Simulation summary

Ag3Pd/Ag(111) system at a strain of −1% and a temperature of 30 °C by RPBE energies in a Boltzmann average over cells with 0 to 3 CO -> surface coverage of adsorbed CO 0.25 ML
(111) surface of palladium strained by −2% and held at 60 °C by RPBE energies in a Boltzmann average over cells with 0 to 3 CO -> surface coverage of adsorbed CO 0.50 ML
Pd3Ag/Ag/Pd(111) (ε = −2%, T = 0 °C) by RPBE energies in a Boltzmann average over cells with 0 to 3 CO -> surface coverage of adsorbed CO 0.50 ML
Rh3Cu/Ir(111) at −0.3% strain, 180 °C by RPBE energies in a Boltzmann average over cells with 0 to 3 CO -> surface coverage of adsorbed CO 0.50 ML
Pd3Sn/Rh(111) at +1.5% strain, 170 °C by RPBE energies in a Boltzmann average over cells with 0 to 3 CO -> surface coverage of adsorbed CO 0.079 ML
Rh on Ru(0001) at +1.5% strain and 220 °C by RPBE energies in a Boltzmann average over cells with 0 to 3 CO -> surface coverage of adsorbed CO 0.36 ML
Pt-terminated Pt/Pd bilayer on Rh(111) at 150 °C and an imposed strain ε = −1.2% by RPBE energies in a Boltzmann average over cells with 0 to 3 CO -> surface coverage of adsorbed CO 0.25 ML
Pt3Sn/Pt(111) system at a strain of +1.8% and a temperature of 160 °C by RPBE energies in a Boltzmann average over cells with 0 to 3 CO -> surface coverage of adsorbed CO 0.24 ML